{"formula": "(Zr0.25Hf0.75)2Si", "sg": "I4/mcm", "case": "chemically disordered alloy", "xc": "r2SCAN meta-GGA", "formation energy from the elements [eV per atom]": -0.80}
{"formula": "bixbyite indium(III) oxide", "sg": "Ia-3", "case": "S_O", "xc": "HSE06 hybrid DFT", "remark": "the host may rearrange around S_O(+6); S_O(+6) may not be converged", "net spin magnetic moment ms at defect charge +6 [Bohr magnetons]": 0}
{"formula": "cubic Laves phase YCo2", "sg": "Fd-3m", "case": "(110) surface, ending in half a plane of Co over YCo", "xc": "r2SCAN meta-GGA", "E_surf [J/m²]": 1.56}
{"formula": "gallium(III) telluride", "sg": "Cc", "case": "Te_Ga, 4a (0.03, 0.25, 0.5)", "xc": "r²SCAN+rVV10 with HSE06 band edges", "(+/0) thermodynamic transition level above the valence band edge [eV]": 0.29, "(+/0) thermodynamic transition level below the conduction band edge [eV]": 1.06, "(0/-) thermodynamic transition level above the valence band edge [eV]": 0.42, "(0/-) thermodynamic transition level below the conduction band edge [eV]": 0.93, "(-/2-) thermodynamic transition level above the valence band edge [eV]": 1.23, "(-/2-) thermodynamic transition level below the conduction band edge [eV]": 0.12}
{"formula": "Zn2Sn2As3P", "sg": "C2", "case": "V_Zn", "xc": "HSE06 hybrid DFT", "remark": "further charges may be stable", "(2+/2-) thermodynamic transition level above the valence band edge [eV]": 0.32, "(2+/2-) thermodynamic transition level below the conduction band edge [eV]": 0.64}
{"formula": "Cu2Zn0.5Mg0.5SiS4", "sg": "Pmn21", "case": "chemically disordered alloy", "xc": "r2SCAN meta-GGA", "volume [Å^3/atom]": 18.3}
{"formula": "(100) Ba2In surface", "sg": "Pnma", "case": "Ba-terminated, with Ba and In beneath", "xc": "r2SCAN meta-GGA", "tensile surface stress τ averaged over in-plane directions [N/m]": 0.7}
{"formula": "Cd5TeS4", "sg": "I-4m2", "case": "(1110) surface, ending in Cd5TeS4 over Cd5TeS4, from the bulk band edges", "xc": "r²SCAN+rVV10", "E_vac − E_VBM [eV]": 5.68}
{"formula": "(100) Ba2ZrTaO6 surface", "sg": "Fm-3m", "case": "Ba2O2-terminated, with ZrTaO4 beneath and, on the other side, ZrTaO4-terminated, with Ba2O2 beneath", "xc": "r2SCAN meta-GGA", "average surface energy [J/m²]": 1.23, "average tensile surface stress (τ11 + τ22)/2 [N/m]": 2.3}
{"formula": "Cd2OSe", "sg": "I-42d", "case": "self-trapped hole", "xc": "r2SCAN meta-GGA", "energy gain of the trapped state over the delocalized state [eV]": 0.02, "energy level above the valence band maximum [eV]": 0.43, "distortion energy E_dist [eV]": 0.41}
{"formula": "(001) ZrNb5C5 surface", "sg": "C2/m", "case": "NbC-terminated, with NbC and ZrC beneath", "xc": "r2SCAN meta-GGA", "E_vac − EF [eV]": 3.66}
{"formula": "CaC2O4", "sg": "Pmna", "case": "C vacancy, site 4h at 0 0.43 0.93", "xc": "r²SCAN with HSE06 band edges", "(+/0) thermodynamic transition level above the valence band edge [eV]": 1.15, "(+/0) thermodynamic transition level below the conduction band edge [eV]": 3.78, "(0/-) thermodynamic transition level above the valence band edge [eV]": 3.92, "(0/-) thermodynamic transition level below the conduction band edge [eV]": 1.01}
{"formula": "alpha-quartz silica", "sg": "P3221", "case": "nearest-neighbor O_i–As_Si pair", "xc": "PBE0", "(+/0) thermodynamic transition level above the valence band edge [eV]": 2.66, "(0/-) thermodynamic transition level above the valence band edge [eV]": 3.26}
{"formula": "HoFeC2", "sg": "Amm2", "case": "V_Fe^{0}, Fe-rich chemical potentials", "xc": "r2SCAN meta-GGA", "unrelaxed formation energy E_f [eV]": 1.66, "change in total magnetic moment excluding 4f moments [Bohr magnetons]": 1.6}
{"formula": "RbYO2", "sg": "R-3m", "case": "F on O's site", "xc": "HSE06 hybrid DFT", "(+/0) thermodynamic transition level above the valence band edge [eV]": 5.12, "(+/0) thermodynamic transition level below the conduction band edge [eV]": 0.04}
{"formula": "γ-trititanium pentoxide", "sg": "C2/c", "xc": "r²SCAN+U", "magnetization M [μB per atom]": 0.25}
{"formula": "rock-salt lanthanum phosphide", "sg": "Fm-3m", "case": "Ca_La", "xc": "HSE06 hybrid DFT", "(0/-) thermodynamic transition level above the valence band edge [eV]": 0.00, "(0/-) thermodynamic transition level below the conduction band edge [eV]": 0.13}
{"formula": "(10-11) PbSnTe2 surface", "sg": "R-3m", "case": "terminated by half a layer of Pb, with Te beneath", "xc": "r²SCAN+rVV10", "outward shift δz of outer Pb atoms with respect to mid-slab [angstrom]": -0.34}
{"formula": "BiZnO3", "sg": "R3", "case": "Cl_O, 9b lattice site, (x, y, z) = (0.01, 0.31, 0.88), host decomposition phases as chemical reservoirs", "xc": "r²SCAN with HSE06 band edges", "remark": "further charges may be stable", "energy of formation for net charge +1 with the electron chemical potential at the VBM [eV]": 1.60, "energy of formation for net charge -1 with the electron chemical potential at the VBM [eV]": 3.53}
{"formula": "Mo2Se3S", "sg": "P-6m2", "case": "(0001) surface, ending in Se over Mo, Se, Se, Mo, Se and S, from the bulk band edges", "xc": "r²SCAN+rVV10", "conduction band minimum below the vacuum level [eV]": 4.82}
{"formula": "delta-gallium selenide", "case": "F_Se, Wyckoff 2a (0, 0, 0.36), at the chemical potential limit that most favors the defect", "xc": "r²SCAN+rVV10 with HSE06 band edges", "defect formation energy at mid-gap [eV]": 1.66}
{"formula": "LiTa3O8", "sg": "C2/c", "case": "Li on Ta's site, site 8f at 0.24 0.09 0.75", "xc": "r²SCAN with HSE06 band edges", "emission linewidth at room temperature for electron capture by the +1 charge state [eV]": 0.83}
{"formula": "(0001) LaScRh2Ga2 surface", "sg": "P-3m1", "case": "Ga-terminated, with Rh beneath", "xc": "r2SCAN meta-GGA", "E_vac − EF [eV]": 4.82}
{"formula": "pilsenite (Bi4Te3)", "case": "(10-14) face, terminated by half a layer of Te, with Bi beneath", "xc": "r²SCAN+rVV10", "tensile surface stress τ averaged over in-plane directions [N/m]": 0.3}